First-principles data

| Crystal | Symmetry | System | Theory | Result |
|---|---|---|---|---|
| Mg2PdAl | P4/mmm | -3.6% uniaxial strain along [100] | DFT-PBEsol | average DOS within approximately ±0.2 eV of the Fermi level 0.333 states/eV per atom; mean Fermi velocity ⟨v_F⟩ 9.262 10⁵ m/s; E(ε) − E(0) 2.353 meV per atom; tension-positive uniaxial stress -1.093 GPa |
| LuNi4Ga2Al | R-3m | +0.5% biaxial strain in the (10-10) plane | DFT-HSE06 | average DOS within approximately ±0.2 eV of the Fermi level 0.332 states/eV per atom; E(ε) − E(0) 0.389 meV per atom; half-trace of the in-plane stress tensor (compression negative) 0.899 GPa |
| CaLaIr₄As₄ | P4/mmm, tetragonal | +1.5% biaxial strain in the (001) plane | vdW-DF-cx | average DOS within approximately ±0.2 eV of the Fermi level 0.542 states/eV per atom |
| AlNi | C2/m, monoclinic | +3% biaxial strain in the (001) plane, other dimensions held | DFT-PBEsol | average DOS within approximately ±0.2 eV of the Fermi level 0.455 states/eV per atom; E(ε) − E(0) 23.98 meV per atom; half-trace of the in-plane stress tensor (compression negative) 9.596 GPa |